Simulation summary

crystal	symmetry	case	method	remark	result
InGa5P3Sb3	P1, No. 1	neutral Sb-on-Ga antisite defect (site 5 of 5), simulation box of 24 atoms	r²SCAN	-	calculated E_LUMO − E_HOMO 0.000 eV
Hf2Ir5Pt	Pbam, No. 55	neutral Ir-site vacancy (site 1 of 3), 32-atom supercell, elemental reference states	HSE	doubtful: it includes the strain energy of another functional's geometry	defect formation enthalpy ΔHf 3.44 eV
TiRu6Al5(010) slab	Cmmm, No. 65	slab thickness = 6.3 Å	optPBE-vdW	-	D(E) averaged from about 0.2 eV below to about 0.2 eV above EF 0.915 states/eV per atom
NbVSb4(010) slab	Cm, No. 8	slab thickness = 7.2 Å	HISS	doubtful: it includes the strain energy of another functional's geometry	specific surface energy 1.35 J m⁻²
Cu2CdGeSe4 (copper cadmium germanium selenide)	Pmn2_1, No. 31	(010)-oriented surface, slab thickness = 13.7 Å	r2SCAN+rVV10	-	specific surface energy 0.65 J m⁻²
ordered TiPtSe2.5Te1.5	P3m1, No. 156	neutral native Te interstitial, simulation box of 36 atoms	DFT-LDA	-	D(E) averaged from about 0.4 eV below to about 0.4 eV above EF 0.528 states/eV per atom; cell spin magnetic moment 0.001 Bohr magnetons; largest atomic spin magnetic moment 0.001 Bohr magnetons
Pd2AsTe(11-20) slab	P-6m2, No. 187	slab thickness = 6.0 Å	r²SCAN	-	specific surface energy 0.58 J m⁻²
CsCuBr3 (cesium tribromocuprate(II))	I4/mmm, No. 139	neutral Cu-site vacancy (4-fold site), 30-atom supercell, elemental reference states	MACE-MPA-0+D3(BJ) (machine-learned potential)	-	defect formation enthalpy ΔHf 1.16 eV
Ti4CuAl5	P3m1, No. 156	neutral Al-site vacancy (site 4 of 5), 40-atom supercell, elemental reference states	HSE	doubtful: it includes the strain energy of another functional's geometry	defect formation enthalpy ΔHf 2.25 eV
Cs2PbCl2At2(100) slab	I4/mmm, No. 139	slab thickness = 5.7 Å	r²SCAN	-	ionization energy 5.52 eV
Ga2Al3N4P	I-4m2, No. 119	substitutional As on the N site (next to 4 Al), 1 in every 20 substituted	HSE	-	ΔE_sub 3.81 eV
RhNi3(111) slab	Pm-3m, No. 221	slab thickness = 6.2 Å	HSE	doubtful	electron work function 4.28 eV
Ag5In	R3m	Mg substituting for In, 1 in 4	HSE	doubtful	D(E) averaged from about 0.4 eV below to about 0.4 eV above EF 0.239 states/eV per atom
Sc5AgS8	I-4m2, No. 119	substitutional Se on the S site (next to 4 Sc), 1 in every 16 substituted	HSE	-	calculated maximum bandgap in the neighbourhood of the Fermi energy 2.442 eV; calculated E_LUMO − E_HOMO 2.442 eV
tetragonal SiS2	I-42d	Rh substituting for Si, 1 in 8	DD-r2SCANH	doubtful: the run may have ended in a false, metastable or unconverged electronic or spin state	calculated E_LUMO − E_HOMO 0.000 eV
In3Ga3PAs5	Cm	Al substituting for Ga (site 2 of 3), 1 in 9	SCAN0	-	calculated maximum bandgap in the neighbourhood of the Fermi energy 1.834 eV; calculated E_LUMO − E_HOMO 1.834 eV
Zr8RhPd3	P4/mmm, No. 123	substitutional Pt on the Pd site (site 2 of 2), 1 in every 12 substituted	r2SCAN+SOC	-	D(E) averaged from about 0.4 eV below to about 0.4 eV above EF 0.704 states/eV per atom
Pt7Ni2	P-31m	Co substituting for Ni, 1 in 6	r²SCAN	-	a 4.758 Å; c 6.686 Å; average nearest-neighbor distance at the 12-coordinate dopant site 2.704 Å; per-atom volume change ΔV/V0 0.047 %
Pt2CuZn	I4/mmm, No. 139	neutral Pt-site vacancy, 32-atom supercell, elemental reference states	r²SCAN	-	defect formation enthalpy ΔHf 1.53 eV
Ga2Al5N7	Imm2, No. 44	substitutional C on the N site (site 2 of 4), doped with 2.86% carbon	HSE	-	calculated maximum bandgap in the neighbourhood of the Fermi energy 2.373 eV; calculated E_LUMO − E_HOMO 1.668 eV; cell spin magnetic moment 1 Bohr magnetons; largest atomic spin magnetic moment 0.451 Bohr magnetons
CsAgS3(001) slab	C2/c, No. 15	slab thickness = 10.3 Å	HSE	-	ionization energy 5.18 eV
La3MoW2N6	C2/m, No. 12	-	GGA-PBEsol	doubtful: it relaxed to a cell whose proportions differ from the given one's by over 8%	bulk modulus 200 GPa
La2PdCu3Al4	C222	Ag substituting for Cu (4-fold site), 1 in 9	optB86b-vdW	doubtful: it includes the strain energy of another functional's geometry	ΔE_sub -0.01 eV
Cs3GaF6(11-20) slab	R-3, No. 148	slab thickness = 10.1 Å	HSE	doubtful: the cells may differ in a second way, such as a distortion that only some of them made, so their differences needn't come from the stated change	conduction band minimum below the vacuum level 1.36 eV